DFT results

Crystal	Case	Theory	Remark	O 1s BE shift (initial state only) vs. mean O BE of the defect-free film [eV]	Defect-induced initial-state shift in the O 1s binding energy of the same atom [eV]
InGaZnO₄ in a low-density amorphous state at 4.75 g/cm³	O atom (bonded to 1 In, 1 Ga and 1 Zn; 3.23 Å from the defect) at interstitial H (charge -1; as H on metal; nearest metals In at 1.8 Å, Ga at 3.0 Å, Ga at 3.0 Å, In at 3.0 Å and Zn at 3.1 Å)	r2SCAN meta-GGA	not checked against measurements; a learned potential made the glass; usually not the lowest form at this charge; without the cell's charged background, about 0.2 eV higher per unit of positive charge; with the core hole its sign may differ	-0.31	-0.57